Computed values

1. Ga3Ag3Sr [R-3m, rhombohedral]: r²SCAN interband ε_2 at 3 eV 9.8, interband ε_2 at 5 eV 3.7
2. Rh2Si [Fm-3m]: r²SCAN interband ε_2 at 0.5 eV 33, interband ε_2 at 0.75 eV 20, interband ε_2 at 1 eV 16, interband ε_2 at 1.25 eV 14, interband ε_2 at 1.5 eV 11, interband ε_2 at 2 eV 10
3. Ga2RuCa [Pnma, orthorhombic]: r²SCAN interband ε_2 at 3 eV 15, interband ε_2 at 5 eV 7.2
4. TlLu3N [Pm-3m, cubic]: r²SCAN interband ε_2 at 3 eV 16, interband ε_2 at 5 eV 7.5